First-principles data

| formula | symmetry | theory | result |
|---|---|---|---|
| usovite-type Ba2CaMnV2F14 | - | r2SCAN+U | principal component of the electric field gradient at the vanadium site -9.11 ×10²¹ V/m²; EFG asymmetry parameter η at the V site 0.30; abs(C_Q) for V 11.5 MHz; highest V NQR frequency 2.43 MHz |
| orthorhombic Fe3PdP2 | No. 26 | r2SCAN | net magnetization 0.0 Bohr magnetons per atom |
| TaNbSb4 | Cm | r2SCAN | interband imaginary permittivity ε″ at 0.5 eV 23; interband imaginary permittivity ε″ at 0.75 eV 20; interband imaginary permittivity ε″ at 1 eV 16; interband imaginary permittivity ε″ at 1.25 eV 15; interband imaginary permittivity ε″ at 1.5 eV 15; interband imaginary permittivity ε″ at 2 eV 20 |
| monoclinic Zr4Pd3Pt | No. 6 | r2SCAN | modulus of rigidity 36.1 GPa; E-modulus 100 GPa; Poisson ratio (ν) 0.39; ρ_calc 9.59 g cm⁻³; inverse volume compressibility 149 GPa; universal elastic anisotropy (A_U) 1.5 |
| triclinic CuB2S4O16 | No. 2 | r2SCAN | abs(C_Q) for B 0.283 MHz; highest B NQR frequency 0.142 MHz |
| monoclinic Na3Ca2PaSe6 | No. 12 | r2SCAN+rVV10 | average Bader charge of Na 0.86 e; average Bader charge of Ca 1.49 e; average Bader charge of Pa 2.20 e; average Bader charge of Se -1.29 e |
| hexagonal Sr2(NO3)(OH)3 | No. 189 | r2SCAN | mean atoms-in-molecules (AIM) basin volume for Sr 16.2 Å3; mean atoms-in-molecules (AIM) basin volume for N 5.9 Å3; mean atoms-in-molecules (AIM) basin volume for H 2.6 Å3; mean atoms-in-molecules (AIM) basin volume for O 14.6 Å3 |
| La3Ni8Cu | R3m | r2SCAN | V/N 15 A^3/atom |